Simulation summary

r²SCAN predicts that ordered Ba0.5Sr0.5Sn2 in P2/m has a plasma frequency of 1.08 eV, a Fermi velocity v_F (rms) of 5.28 ×10⁵ m/s, a λ × ρ_0 of 246 ×10⁻¹⁶ Ω m², a lowest plasma frequency ω_p of 0.70 eV, a ħω_p (max) of 1.27 eV and a ρλ product along the best axis of 173 ×10⁻¹⁶ Ω m².
r²SCAN gives NbMo3Mn8 in P3m1 a plasma frequency of 1.38 eV, a Fermi velocity v_F (rms) of 1.42 ×10⁵ m/s, a λ × ρ_0 of 39.6 ×10⁻¹⁶ Ω m², a lowest plasma frequency ω_p of 1.17 eV, a ħω_p (max) of 1.74 eV and a ρλ product along the best axis of 26.0 ×10⁻¹⁶ Ω m².
r2SCAN+rVV10 predicts that Ba3MnPuS6 in R-3c has a plasma frequency of 0.56 eV, a Fermi velocity v_F (rms) of 0.93 ×10⁵ m/s, a λ × ρ_0 of 208 ×10⁻¹⁶ Ω m², a lowest plasma frequency ω_p of 0.37 eV, a ħω_p (max) of 0.81 eV and a ρλ product along the best axis of 106 ×10⁻¹⁶ Ω m².
r2SCAN+rVV10 predicts that TiTaBi in P4/nmm has a plasma frequency of 4.66 eV, a Fermi velocity v_F (rms) of 4.77 ×10⁵ m/s, a λ × ρ_0 of 11.4 ×10⁻¹⁶ Ω m², a lowest plasma frequency ω_p of 1.26 eV, a ħω_p (max) of 5.64 eV and a ρλ product along the best axis of 7.79 ×10⁻¹⁶ Ω m².